First-principles data

AgYLaNa [No. 99] / DFT-r2SCAN / average volume per atom 30.1 Å^3/atom
LaRa2SbO6 [No. 148], uniaxial strain ε = +1.5% along [11-20] / DFT-r2SCAN / static k value 24.8